Simulation summary

We ran PBE0-D3(BJ)//ωB97X-D3(BJ) on the gas-phase dissociation BMe(AsH3) → BMe + AsH3 (remark: not checked against measurements; a ground state's spin is unsure) and found that its bond dissociation energy at 0 K is 0.17 eV.

When an H atom (of a hydroxyl; nearest O at 0.976 and 2.00 Å; its O has Zn at 1.95 Å (which has 4 O), Zn at 2.00 Å (4 O), Zn at 2.33 Å (5 O)) at interstitial H (charge -1; as a hydroxyl; nearest metals Zn at 2.3 Å, Zn at 2.4 Å, Ga at 2.4 Å, Zn at 2.7 Å and Zn at 2.9 Å) in amorphous InGaZnO_x (In/Ga/Zn molar ratio 1/3/6) is calculated with LAK on r2SCAN geometries (remark: such values missed their lab check, which had only other elements; a learned potential made the glass; metals trap two of the electrons, and in HSE06 such forms are almost never as stable as charge +1), the quadrupole coupling C_Q of ²H is 0.258 MHz and the field-gradient asymmetry η is 0.04.

We ran LAK + Boltzmann transport with a constant mean free path on Au₂InGa₂ (space group P6₃/mmc) (crystal structure from r2SCAN) (remark: not checked against measurements) and found that its transverse orbital magnetoresistance Δρ/ρ (averaged over three axes, with field times mean free path at 100 T nm) is 1.7 %, its transverse orbital magnetoresistance Δρ/ρ (averaged over three axes, with field times mean free path at 1000 T nm) is 39 %, its longitudinal orbital magnetoresistance Δρ/ρ (averaged over three axes, with field times mean free path at 100 T nm) is 0.54 % and its longitudinal orbital magnetoresistance Δρ/ρ (averaged over three axes, with field times mean free path at 1000 T nm) is 9.9 %.

We ran B2GP-PLYP-D3(BJ)//ωB97X-D3(BJ) on gaseous CoEt(CO)3 (name: tricarbonyl(ethyl)cobalt) (remark: not checked against measurements; the double hybrid and the other functionals disagree; spin-contaminated) and found that its vertical ionization energy is 9.03 eV, its adiabatic ionization energy is 8.62 eV and its adiabatic electron affinity (the anion is rearranged) is -0.40 eV.

We ran DD-PBE0 on HSE06 geometries on a technetium interstitial (Tcᵢ) in silicon (Si) (charge 0, spin 1/2, about D2d symmetry, nucleus: Si with 4 Si at 2.36 Å, 5.93 Å from the atom with the most spin, mean of 8 alike) (remark: sensitive to the k-mesh) and found that its net spin on the atom (in its Voronoi cell) is 0.007 electrons.

When the CCHCH(C)O* fragmentation step giving CCHO* + CHC* on an Ir(211) slab is calculated with r2SCAN+rVV10//rev-vdW-DF2 (remark: the same calculation in rev-vdW-DF2 missed its lab check), the activation barrier from the adsorbed reactant is 0.74 eV.

We ran HSE06 on r2SCAN+rVV10 geometries on an isolated slab with 4 metal-atom layers built from bulk ferroelectric Pca21 Hf₀.₅Zr₀.₅O₂ in the (101) orientation (polar axis: c, ordering: alternate Hf and Zr planes, cell area: 37 Å², adsorbed per face: 3 H₂O/cell, positive-to-negative face transfer: 1 H⁺/cell) (remark: not checked against measurements; sensitive to the arrangement of H; the k-mesh can miss a band edge) and found that its electron affinity (from the bulk band edge, polarization's positive face) is 1.96 eV and its electron affinity (from the bulk band edge, polarization's negative face) is 0.72 eV.

We ran DFT-PBEsol on rutile TiO2 with 1 Sr for Ti and 2 Ta for Ti in 8 formula units (lowest arrangement found, stress-free, space group Cm, the ideal rutile cell's axes a ≤ b, single domain at 0 K and fixed strain) (remark: the same calculation in r2SCAN+rVV10 missed its lab check; the cell is polar, so this may be a frozen ferroelectric's response; undoped rutile TiO2 comes out much too soft) and found that its mean static permittivity is 33.4, its static permittivity along a is 32.7, its static permittivity along b is 32.7 and its static permittivity along c is 34.9.

We ran r2SCAN on HSE06 geometries on a hafnium atom occupying an aluminum lattice site (Hf(Al)) in sapphire (aluminum oxide) (charge 0, spin 1/2, about C3 symmetry, nucleus: Hf with 6 O at 2.02 to 2.17 Å, part of the defect and with the most spin) (remark: hardly checked against measurements for such a metal; the orbital term is left out, and may be large; the isotropic part lacks core polarization) and found that its isotropic ¹⁷⁷Hf hyperfine coupling a is 117 MHz and its axial ¹⁷⁷Hf hyperfine coupling b (A∥ = a + 2b) is 16.0 MHz.

When AlMe3 adsorbed on TiN(111), with a full layer of O in the places of the next N (not dissociated, surface concentration 1.08E14 cm-2) is calculated with r2SCAN+rVV10 (remark: an idealized termination; at best metastable, as a reacted form is lower in r2SCAN+rVV10; a bond of the surface opens), the deformation energy of the surface is 1.67 eV, the deformation energy of the adsorbate is 1.59 eV, the interaction energy of the deformed adsorbate and surface is -4.35 eV and the nonlocal dispersion term of the adsorption energy is -0.34 eV.

We ran r2SCAN ΔSCF on r2SCAN+rVV10 geometries on a C atom (in C6H18N3O3Sn; bonded to 2 H, N and O) of the adsorbed product of the step O-Sn(NMe2)3* + O3 → O-Sn(NMe2)2(NMeCH2-OOOH)* (earlier: Sn(NMe2)4 binds at O-H and loses NMe2 as HNMe2) on hydroxylated α-cristobalite SiO₂(101) (single silanols, 4.9 OH/nm²) (surface coverage 0.61 nm⁻²) (remark: its lab check passed, but had no case like this; the product may have lower forms) and found that its core-level C 1s binding energy (from the vacuum level of the adsorbate-free surface, calibrated to one measured line) is 293.14 eV.

When an O atom (bonded to 2 In and 1 Zn; 3.91 Å from the defect) at interstitial H (charge -1; as H on metal; nearest metals Zn at 1.7 Å, In at 2.0 Å, Ga at 2.9 Å, Zn at 2.9 Å and Zn at 3.2 Å) in amorphous In-Ga-Zn oxide (In:Ga:Zn = 3:1:2) is calculated with DFT-r2SCAN (remark: not checked against measurements; a learned potential made the glass; usually not the lowest form at this charge; without the cell's charged background, about 0.2 eV higher per unit of positive charge; with the core hole its sign may differ), the initial-state O 1s binding-energy shift (relative to its element's mean in the defect-free film) is -0.40 eV and the initial-state O 1s binding-energy shift (relative to the same atom without the defect) is 0.01 eV.

When CH₂N* → CH₂* + N* on the Si-terminated NiSi₂(111) surface is calculated with r2SCAN+rVV10//rev-vdW-DF2 (remark: not checked against measurements), the reaction energy (each species adsorbed separately) is 1.14 eV.

When an O atom (bonded to 1 In and 2 Ga; 3.05 Å from the defect) at an O vacancy holding two H (charge 0; as two H on metals; the missing O was bonded to 2 In and 1 Zn; nearest metals In at 2.0 Å, In at 2.4 Å, Zn at 3.2 Å, Ga at 3.3 Å and Ga at 3.6 Å) in amorphous InGaZnO₄ (a-InGaZnO₄) is calculated with DFT-r2SCAN (remark: such values missed their lab check; a learned potential made the glass), the quadrupole coupling C_Q of ¹⁷O is 5.88 MHz and the field-gradient asymmetry η is 0.25.

We ran DFT-r2SCAN on vacant O site in amorphous In–Zn oxide (In:Zn = 1:2) (N = 156 atoms, sample 6) (remark: a learned potential made the glass; not checked against measurements) and found that its long-range migration barrier from the deepest site (charge +2) is 1.23 eV.

When an unsupported 0.63-nm-thick nanosheet with (100) faces, made of molybdenum (Mo) (space group Im3̄m) (4 layers of atoms, upper face decorated with ordered chlorine adatoms (10.1 nm⁻²), J ∥ [011], T = 300 K) is calculated with RPBE on rescaled r2SCAN geometries (remark: not checked against measurements; the adsorbed atoms are so close that they probably repel and overlap; for the clean film: functionals differ widely on its moments), the ratio to the clean film's ballistic conductance (along the same crystal direction) is 0.549.

We ran PW6B95-D3(BJ)//ωB97X-D3(BJ) on the reactant adduct of the vapor-phase abstraction step Al(CH₃)₃ + CH₃ → Al(CH₂)(CH₃)₂ + CH₄ (multiplicity: doublet) (remark: not checked against measurements) and found that its enthalpy at 298 K relative to the separated reactants is -27.5 kJ/mol.

When one W-for-Si substitution 4.4 Å deep in tetragonal MoSi₂(112) with Si termination is calculated with BEEF-vdW on rescaled rev-vdW-DF2 geometries (remark: the same calculation in rev-vdW-DF2 missed its lab check on pure metals), the substitution energy (W taken from solid W, Si returned to solid Si) is 2.50 eV.

We ran r2SCAN-D4//ωB97X-D3(BJ) on the SiH₃SiHCl + H⁺ + 2e⁻ channel in the electron ionization of gas-phase Si₂H₅Cl (parent molecule: chlorodisilane) (remark: not checked against measurements) and found that its thermochemical threshold energy at 0 K is 17.17 eV.

We ran B3LYP-D4/C-PCM on the third saddle point on the path by which water, aided by HF, cleaves the Si–N bond of the silicon nitride model compound Si(NHSiH₃)₂F-NHSiH₃ in aqueous solution (3 further explicit waters, etchant at 1 mol/L, associative path; at this point: Si-N breaks) and found that its Si-N distance (bond to the leaving group) is 2.591 Å and its magnitude of the imaginary frequency is 113 cm-1.

When an O atom (bonded to 1 In and 2 Ga; 3.46 Å from the defect) at an O vacancy (charge +2; the missing O was bonded to 3 In and 1 Zn; nearest metals In at 2.3 Å, In at 2.4 Å, In at 2.4 Å, Zn at 2.7 Å and Ga at 3.6 Å) in amorphous InGaZnO_x (In/Ga/Zn molar ratio 4/1/1) is calculated with DFT-r2SCAN (remark: not checked against measurements; a learned potential made the glass; includes a lasting rearrangement of the glass; without the cell's charged background, about 0.2 eV higher per unit of positive charge; with the core hole its sign may differ), the initial-state O 1s binding-energy shift (relative to its element's mean in the defect-free film) is -0.20 eV and the initial-state O 1s binding-energy shift (relative to the same atom without the defect) is 0.13 eV.

When the oxygen–hydrogen complex (Oᵢ–Hᵢ) in monoclinic zirconium dioxide (space group P2₁/c) (charge -1, atom: O with 1 H at 0.97 Å, 3 Zr at 2.19 to 2.38 Å and 6 O at 2.32 to 2.65 Å, part of the defect) is calculated with PBEsol ΔSCF on r2SCAN geometries (remark: such values missed their lab check), the core-level O 1s binding-energy shift (relative to the mean over O's sites in the perfect crystal) is 0.73 eV.

When gaseous Hthd⁺ (doublet, cation of: 2,2,6,6-tetramethyl-3,5-heptanedione (enol)) is calculated with ωB97X-D3(BJ), the least positive Hirshfeld charge on one CH3 group is 0.08 e, the most positive Hirshfeld charge on one CH3 group is 0.09 e, the least positive Hirshfeld charge on one C atom that bears no H is -0.01 e, the most positive Hirshfeld charge on one C atom that bears no H is 0.22 e, the Hirshfeld charge on the OH group is 0.11 e and the Hirshfeld charge on the CH group is 0.16 e.

We ran detailed balance with unit sticking on optB88-vdW//rev-vdW-DF2 on Ti(C₆H₆)₂ on the silicon-terminated (021) surface of C49-phase TiSi₂ (lattice parameters a < c < b) (remark: the same calculation in rev-vdW-DF2 missed its lab check on binding energies) and found that its log10 of the desorption rate constant in s⁻¹ (200 °C) is 7.1, its log10 of the desorption rate constant in s⁻¹ (300 °C) is 8.7 and its log10 of the desorption rate constant in s⁻¹ (400 °C) is 9.9.